formula  space group  method  real part of the relative permittivity at 633 nm  optical dielectric constant (imaginary part, 633 nm)
SrPtSb  P-6m2  r2SCAN+rVV10  -2.4  6.4